Computed values

Compound; Case; Functional; Remark; Result
O vacancy with added N near the amorphous HfO2/amorphous InGa3Zn2O8 interface; 0.1 Å into the a-HfO2 from interface 2; TASK; "one site in one model; the glass itself may hold the carrier; the passivant doesn't stay bonded at the defect; the defect moves or rebonds away from this site; includes a wider rearrangement of the stack; its depth differs with its charge; the same calculation in HSE06 missed its lab check"; transition level above valence band of amorphous InGa3Zn2O8 (+5/+4) 0.52 eV
Cu_Ga defect near the interface between amorphous Al2O3 and the amorphous InGa3Zn2O8 beneath it; d = 0.4 Å from interface 1 into a-InGa3Zn2O8, local coordination 4 × O; TASK; "one site in one model; the glass itself may hold the carrier; not converged with the cell's size"; transition level above valence band of amorphous InGa3Zn2O8 (-1/-2) 2.44 eV